First-principles data

Formula, Space group, System, experiment, Method, Remark, Result
In3Sn2(110) surface, C2/m, 13.8-Å-thick slab, -, PBE, -, work function 3.94 eV
layered hexagonal AlN(10-10) surface, -, 17.2-Å-thick slab, "AlN (P63mc): ionisation energy = 9.5 eV (air-exposed epitaxial film, unchanged after sputter and anneal, synchrotron ARUPS)", MS2, -, ionization potential 4.62 eV
GeCrTe3, -, 2D sheet, -, HSE06, -, calculated band gap 1.00 eV
B2 ScRu(110) surface, -, 11.3-Å-thick slab, -, PBEsol, -, density of states within about 0.2 eV of the Fermi level 0.880 states/eV per atom
SnSi2, P3m1, "(11-20) surface, 8.3 Å film, hydrogen-capped", -, PBE, -, distance between the film's outermost nuclei other than H 6.439 Å; shortest distance between two atoms other than H 2.355 Å
CsCl-type CoTi(110) surface, -, 4.2-Å-thick slab, -, PBE, -, work function 4.02 eV
InGaSSe, P3m1, "neutral Se vacancy (next to 3 Ga), 32-atom cell, from the pure elements", -, PBE+D3(BJ), doubtful, formation energy 2.94 eV
InN, -, "(110) film, about 8 Å thick, with Y for the outermost In", -, RPBE, -, calculated band gap 0.00 eV